Computed values

With r2SCAN+SOC, we obtain for Ga2Ti4VTa [I4/mmm] (biaxial ε∥ = -2%, (001) plane) a density of states within about 0.2 eV of the Fermi level of 0.927 states/eV per atom, a largest spin moment on one atom of 1.834 μB and a largest orbital moment on one atom, in size of 0.017 μB.
Calculations on Ti3HfIn2 [P4/mmm] with r2SCAN+SOC yield a density of states within about 0.2 eV of the Fermi level of 0.856 states/eV per atom.
Calculations on Zn2RhBa [R-3m] with PBEsol yield a density of states within about 0.2 eV of the Fermi level of 0.521 states/eV per atom, a shear modulus (Hill average) of 16.03 GPa, a Young's modulus (Hill average) of 44.21 GPa, an elastic constant C11 of 128.7 GPa, an elastic constant C12 of 64.52 GPa and an elastic constant C13 of 24.80 GPa.
Calculations on hexagonal VSi2 (shear strain of +2.25% between the [11-20] and [1-100] directions) with r2SCAN yield a density of states within about 0.2 eV of the Fermi level of 0.544 states/eV per atom, an energy relative to the unstrained cell of 3.409 meV/atom and a shear stress of 3.881 GPa.
With WC, we obtain for Rh4Cr [I4/m] (+1% [100] uniaxial strain, lateral dimensions fixed) a density of states within about 0.2 eV of the Fermi level of 1.078 states/eV per atom, a spin polarisation near the Fermi level of 21.82 % and a largest spin moment on one atom of 2.288 μB.
With PBEsol, we obtain for CuAl2-type NiTa2 (biaxial ε∥ = -1%, (100) plane) a density of states within about 0.2 eV of the Fermi level of 0.967 states/eV per atom, an energy relative to the unstrained cell of 3.384 meV/atom and a mean in-plane stress, positive in tension of -3.676 GPa.
With vdW-DF, we obtain for Ti3RuCN [Amm2] a density of states within about 0.2 eV of the Fermi level of 0.821 states/eV per atom.
With PBEsol, we obtain for Al3B2NAs4 [R3m] (on the lattice of Ga3B2NAs4) a density of states within about 0.2 eV of the Fermi level of 0.108 states/eV per atom.